First-principles data

According to optB86b-vdW, Ag₃Cu₅Pd (Imm2, no. 44) (remark: doubtful: it includes the strain energy of another functional's geometry) has a mixing energy relative to PdCu₈ and PdAg₈ in the I4/mmm structure of 73.31 meV atom⁻¹.